Calculations on C15 LaRu2 in Fd-3m with PBEsol yield a formation energy of -0.06 eV atom⁻¹. With r2SCAN, we obtain for the (001) facet of CaZrMn4Si4 in P4/mmm an E_surf of 1.49 J/m2.